First-principles data

Task: estimate the r²SCAN+U+rVV10 shifted to the HSE06 gap result for CrF12Ta2 (P-1, #2).
Answer: long-wavelength refractive index 1.56, ion-clamped dielectric constant 2.42, n(589 nm) 1.57, birefringence Δn at long wavelengths 0.022, birefringence at a wavelength of 589 nm 0.023 and Abbe's number 46

Task: estimate the r2SCAN meta-GGA result for L10 VIr (P4/mmm).
Answer: second-order elastic constant C11 521 GPa, second-order elastic constant C12 86.9 GPa, second-order elastic constant C13 204 GPa, second-order elastic constant C33 448 GPa, second-order elastic constant C44 164 GPa and second-order elastic constant C66 72.3 GPa

Q: What does HSE06 hybrid DFT give for BaFe(BO3)2 (P-1)?
A: The theoretical band gap is 1.32 eV.

Q: What does r2SCAN meta-GGA give for Si6VW2 (C222, #21)?
A: The volume-normalized absorption cross section of a small nanosphere in water (400–700 nm) is 7.4 μm²/μm³ and the volume-normalized absorption cross section of a small nanosphere in water (700–1350 nm) is 1.6 μm²/μm³.